According to DFT (PBEsol), Ca2O6RuSc (space group C2/m) has a density of states within about 0.2 eV of the Fermi energy of 0.157 states/eV per atom and a spin polarization near EF of 39.91 %.

At the AK13 level, HfZrO6 (space group Pm) shows a one-third of the trace of the high-frequency dielectric tensor of 3.686, a strong-absorption onset (α = 10 μm⁻¹) of 5.843 eV, an optical reflectance for 589 nm light of 11.50 %, a n at 589 nm of 2.026, an extinction coefficient at 589 nm of 0.000 and a n at 193 nm of 2.797.

According to BLYP+D3(BJ), Cs2NaP (space group P63/mmc) has a C33 of 15.20 GPa, a C44 of 12.64 GPa, a ν_VRH of 0.263, a polycrystalline longitudinal elastic wave velocity vl of 2.748 km s⁻¹, a polycrystalline shear wave velocity of 1.558 km s⁻¹ and a Debye temperature derived from elastic moduli of 155.0 K.

According to vdW-DF-cx, CoIrLu2 (space group P4/mmm) (at 2.5 GPa) has a mean Fermi speed of 4.452 10⁵ m/s, a spin polarization near EF of 27.53 % and a highest spin magnetic moment among all atomic sites of 0.479 Bohr magnetons.

According to PET-OMat-S (machine-learned potential), FePd2Rh (space group P4/mmm) (on the lattice of FeRhNi2) has a C44 of 222.9 GPa, a ν_VRH of 0.342, a polycrystalline longitudinal elastic wave velocity vl of 7.022 km s⁻¹, a polycrystalline shear wave velocity of 3.440 km s⁻¹ and a Debye temperature derived from elastic moduli of 501.4 K.

At the DFT (PBEsol) level, Al7As3P2Sb2 (space group R3m) shows a volume of 23.9 A^3/atom.

At the SevenNet-l3i5 (machine-learned potential) level, PbGe3O8 (space group Immm) shows a volume of 11.0 A^3/atom.

According to LDA (VWN), AlIn2N2Sb (space group P-3m1) has a density of states within about 0.2 eV of the Fermi energy of 0.169 states/eV per atom.

In the lab, GaP0.5As0.5 (alloy, F-43m) shows a band gap of 2.05 eV. According to GW (G₀W₀@r2SCAN), Ga2PAs (space group Cm) has a calculated energy band gap of 2.00 eV.

At the r2SCAN meta-GGA level, AuFe2Y3 (space group P4/mmm) shows a density of states within about 0.2 eV of the Fermi energy of 0.671 states/eV per atom, a spin polarization near EF of -11.64 % and a highest spin magnetic moment among all atomic sites of 2.559 Bohr magnetons.

According to r2SCAN meta-GGA, Sn3Ge7Pb6 (space group R3m) has a density of states within about 0.4 eV of the Fermi energy of 0.168 states/eV per atom.

At the r2SCAN meta-GGA level, Al2Ir2MnPdTi2 (space group P-4m2) (+0.8% biaxial strain in the (001) plane) shows a density of states within about 0.2 eV of the Fermi energy of 0.311 states/eV per atom and a mean in-plane stress (negative in compression) of 1.890 GPa.